Simulation summary

| compound | space group | system | method | remark | defect formation energy [eV] |
|---|---|---|---|---|---|
| BaPbI | - | neutral Pb vacancy in a sheet, 24-atom cell, from the pure elements | r2SCAN meta-GGA | doubtful | 1.3 |
| PtNi3Al4 | I4/mmm | neutral Al-on-Pt antisite, 32-atom cell, from the pure elements | SG4 | doubtful: it includes the strain energy of another functional's geometry | 2.3 |